Calculations on the reaction N-H* + Ti(NMe2)4 → N-Ti(NMe2)3* + HNMe2 (first ligand exchange) on Si(100)-2×1 surface with one NH2 and one H per dimer and all NH2 groups aligned on one side of the row (lateral cell size 1.18 nm²) with r2SCAN+rVV10 yield a zero-point energy correction to the activation barrier from the adsorbed state of -0.13 eV, a change in zero-point energy from the separated reactants to the transition state of -0.11 eV, a ΔZPE of adsorption prior to reaction of 0.02 eV and a ΔZPE (separated reactants → separated products) of 0.03 eV.